First-principles data

r²SCAN gives the C_i–F_Cu defect pair in Cu (space group Fm-3m) (periodic simulation cell of 108 sites) (remark: not checked against measurements) a binding energy (of the most stable configuration found, positive if they attract) of 0.240 eV.